Computed values

Compound & Space group & System & Method & Remark & Result \\
\hline
α-cristobalite SiO2(101) with 4.9 single silanols per nm² & - & S atom (in a molecule with no bond to the surface; bonded to 3 O and C) of intact adsorbed MeSO3H, coverage 0.61 per nm² & r2SCAN on r2SCAN+rVV10 geometries & - & ground-state Bader charge of S 3.19 e; final-state Bader charge of S, including the core-hole charge 2.36 e; increase in the adsorbate's Bader electron population with the core hole (an overestimate of the charge transfer) 0.08 \\
diamond-cubic Ge & Fd-3m & N on Ge's site, in its lowest form at each charge & DD-r2SCAN & - & one third of the trace of the isotropic elastic dipole tensor, Tr(P)/3, in the +1 charge state with the Fermi energy at the valence-band edge (positive if the defect expands the lattice) -10.9 eV \\
Al & Fm-3m & substitutional Mn-Mn pair on Al sites, supercell of 108 sites, antiferromagnetically aligned pair, relaxed distance 4.87 Å, unrelaxed 4.88 Å, 2 shared host neighbours & r²SCAN & - & relaxation volume change ΔV_rel on pairing 0.6 Å³; largest displacement among the host lattice atoms 0.05 Å; Mn Bader charge -0.36 e; closest Mn-Al contact 2.77 Å; displacement of Mn from the ideal lattice site 0.01 Å \\
MoSi2 & I4/mmm & vanadium atom occupying a Si lattice site & RPBE & not checked against measurements & E_f − E_f,min for V sites, Mo-rich limit bounded by zero native defect formation energy 0.00 eV; E_f − E_f,min for V sites, Si-rich limit bounded by zero native defect formation energy 6.31 eV; formation energy relative to the most stable V site, at the midpoint of the chemical potential range 2.29 eV \\
layered hexagonal AlN alloyed with Zn and Zr (16.7% and 16.7% of the cation sublattice, respectively), flat layers imposed & - & zero external stress, random alloy modelled by one Al32Zn8Zr8N48 SQS & HSE06 on r2SCAN+rVV10 geometries & not checked against measurements & VBM position with the wurtzite VBM as zero, anion-aligned 0.78 eV; conduction band minimum relative to that of the wurtzite phase, anion-aligned -0.56 eV \\
the reaction BH3* + Cl* → BH2* + HCl* on Mo(321) & - & - & RPBE//rev-vdW-DF2 & not checked against measurements & ΔE of reaction with adsorbates at infinite separation 2.08 eV \\
Ti2N & P42/mnm & F migration by the interstitial mechanism, in the fastest direction, along [001], under 1 bar of F2, as if the solution stayed dilute and no compound formed & RPBE + harmonic transition-state theory on rescaled r2SCAN geometries and vibrations & not checked against measurements; beyond the dilute limit, so only a formal value & log₁₀ of the permeability Φ (atoms m⁻¹ s⁻¹) at 100 °C 43.3; log₁₀ of the permeability Φ (atoms m⁻¹ s⁻¹) at 400 °C 31.8; log₁₀ of the permeability Φ (atoms m⁻¹ s⁻¹) at 800 °C 26.6 \\
rupture of the Si–N linkage of Si(OH)3–NHSiH3 (a molecular model of silicon nitride) by HF and H3O⁺ acting together in water & - & 3 additional explicit water molecules, 1 M preassociated etchant, associative pathway & ωB97M-V/C-PCM//B3LYP-D4 & this method missed its lab check & Gibbs free energy of association of the separated reactants into the reactant complex at 25 °C 7.5 kJ mol⁻¹; Gibbs free energy difference ΔG at 25 °C of transition state 1 (Si-F formation accompanied by H transfer) with respect to the sum of the isolated reactants 21.6 kJ mol⁻¹; free energy of the adduct intermediate relative to the isolated reactants at 25 °C -21.9 kJ mol⁻¹; ΔG(isolated reactants → transition state 2) for cleavage of the Si–N bond at 25 °C 1.4 kJ mol⁻¹; G_rel of the product complex (25 °C, reference: infinitely separated reactants) -79.8 kJ mol⁻¹ \\
diamond (C) & - & Mn interstitial defect (Mn_i) & DD-RSH-CAM & a lower state may be missing; this method missed its lab check on levels & emission linewidth at 300 K for hole capture by the -1 charge state 0.37 eV \\
ScAl7N8 & Cm & Si on N's site, an ordered alloy, on the 2a site with 4 Al neighbours at a mean 1.94 Å & DD-RSH-CAM & this method missed its lab check & lowest stable charge state -1 e \\
amorphous indium gallium zinc oxide with an atomic ratio of In:Ga:Zn = 1:1:2 & - & Zn atom (neighbours O at 1.94, 1.98 and 2.12 Å; H at 1.66 Å; nearest metal Zn at 2.89 Å; 1.66 Å from the defect) at an O vacancy holding one H (charge +1; as H on metal; the missing O was bonded to 1 Ga and 2 Zn; nearest metals Zn at 1.7 Å, Zn at 1.8 Å, Ga at 2.6 Å, Zn at 3.1 Å and Ga at 3.2 Å) & HSE06 on r2SCAN geometries & such values missed their lab check; a learned potential made the glass & C_Q (e²qQ/h) of ⁶⁷Zn 20.1 MHz; quadrupolar asymmetry parameter ηQ 0.68 \\
Mg-doped polar orthorhombic Hf0.5Zr0.5O2 (Pca2₁) with Mg on 3.12% of cation sites and charge-compensating vacancies on 1.56% of O sites & - & (001) growth plane, +2% biaxial strain, disorder represented by a single quasi-random Zr16Hf15MgO63 supercell & r2SCAN+rVV10 & - & volume per cation 34.47 Å³; ⟨δ_polar⟩ of the anions from fluorite sites 0.249 Å; mean in-plane stress (tensile positive) 8.0 GPa \\
amorphous Ga2O3 & - & O atom (bonded to 3 Ga; 3.13 Å from the defect) at an O vacancy (charge 0; the missing O was bonded to 4 Ga; nearest metals Ga at 1.5 Å, Ga at 1.8 Å, Ga at 2.3 Å, Ga at 2.3 Å and Ga at 3.4 Å) & r²SCAN & not checked against measurements; a learned potential made the glass; with the core hole its sign may differ & O 1s XPS binding energy shift (initial-state approximation) referenced to the mean of all O sites in the defect-free film 0.15 eV; initial-state ΔBE(O 1s) vs. the same atom without the defect 0.10 eV \\
Al replacing In, plus added H, near the interface of an amorphous HfO2 layer on amorphous In3GaZn2O8 & - & at a depth of 1.5 Å in amorphous In3GaZn2O8 from interface 1 & HISS & one site in one model; the glass itself may hold the carrier; the passivant doesn't stay bonded at the defect; includes a wider rearrangement of the stack; its depth differs with its charge; the same calculation in HSE06 missed its lab check & ε(+3/+1) − E_VBM, a-In3GaZn2O8 0.69 eV \\
Si(OH) + O⁺ dissociation channel of isolated SiO(OH)⁺ & - & - & ωB97M-V//ωB97X-D3(BJ) & not checked against measurements & dissociation energy (T = 0 K) 10.32 eV \\
the aqueous cleavage of the Ge-Ge bond of GeH(GeH3)F-GeH3 (a cluster model of germanium) by F⁻ & - & 3 further explicit waters, etchant at 1 mol/L, associative path & ωB97M-V/SMD//B3LYP-D4 & this method missed its lab check; in ωB97M-V/SMD it lies below a neighboring minimum, so is no barrier from that side & Gibbs energy of the second transition state relative to the separated reactants (Ge-O forms and Ge-Ge breaks, 25 °C) 117.4 kJ/mol \\